Calculated properties

Ti2HfRh3 (P4/mmm) by SevenNet-l3i5 (machine-learned potential) → Voigt–Reuss–Hill shear modulus 16.61 GPa, polycrystalline Young's modulus (Hill) 48.29 GPa, C11 178.9 GPa, C12 177.7 GPa, C13 164.1 GPa, C33 200.5 GPa
W2GeP (P4mm) by DFT-PBEsol → lowest ω_opt(Γ) (< 0 if imaginary) 142.1 cm^-1
Sn5Se4Te (R-3m) by DFT-r2SCAN → cell volume per atom 28 Å³ per atom
Li2AcAlSe3S (Cm) by DFT-PBEsol → cell volume per atom 22 Å³ per atom
Rh3CuAl4 (P4/mmm) by SevenNet-0 (machine-learned potential) → cell volume per atom 13 Å³ per atom
Mg2SnS3O (Cm), +3.6% shear strain between [001] and [010] by DFT-r2SCAN → energy difference ΔE with respect to the unstrained lattice 1.777 meV/atom, σ_shear 0.737 GPa
HfAu4 (I4/m) by LDA (VWN) → calculated energy band gap 0.0 eV
HfMoNiSi2 (I-4m2), on the lattice of HfCoNiSi2 by DFT-r2SCAN → lowest ω_opt(Γ) (< 0 if imaginary) 130.9 cm^-1
CaRhGeSi2 (I4mm) by DFT-HSE06 → electronic DOS in a window of about ±0.2 eV centered on the Fermi energy 0.305 states/eV per atom, C11 86.30 GPa, C12 130.0 GPa, C13 89.84 GPa, C33 171.2 GPa, C44 39.25 GPa
Mo6PtRh (Pm-3) by DFT-PBEsol → B0 288 GPa
Na2PbGeTe2Se2 (Fmm2) by DFT-PBEsol → transverse wave speed cT in a polycrystalline solid 1.173 km/s, θD^el 130.9 K, hole effective mass mh* harmonically averaged over directions 0.413 m_0
MgCd2HgTe4 (I-42m) by GLLB-SC → average electron effective mass 0.11 m_0
AuAsTe4 (C2/m), +1.5% uniaxial strain along [100] by vdW-DF3-opt1 → electronic DOS in a window of about ±0.2 eV centered on the Fermi energy 0.520 states/eV per atom, energy difference ΔE with respect to the unstrained lattice 0.707 meV/atom, uniaxial stress σ (positive in tension) 0.572 GPa
Rb2PdS2 (Immm) by PBEsol+DMFT → largest long-lived d-shell local moment in the paramagnetic state 0.000 Bohr magnetons, maximum short-time (τ = 0) d-shell moment 0.789 Bohr magnetons
Ti2V2CN3 (Imm2) by DFT-PBEsol → enthalpy of formation -1.4 eV atom⁻¹
In4NPAs2 (R3m), +2% uniaxial strain along [1-100] by SevenNet-0 (machine-learned potential) (remark: without LO-TO splitting) → highest phonon wavenumber at q = 0 (without LO–TO splitting) 462 cm^-1